DFT results

AlCo6Ta6 [R-3m] by r²SCAN → mean atomic volume 14 Å3/atom
Bi2CaTeSe3 [R3m] by r²SCAN → mean atomic volume 31 Å3/atom